r2SCAN+rVV10 predicts that an Al3Sc (111) coating on Sr-terminated cubic perovskite-type SrVO3 (001) has an interfacial separation of 2.59 Å. r2SCAN+rVV10 predicts that Pt(111) on YPO4(100) (zircon structure) has an interfacial separation of 2.06 Å.